At the PBEsol level, HfZrNi4Si4 [Cmmm] shows a mean distance from Hf to its 16 nearest neighbours of 2.956 Å.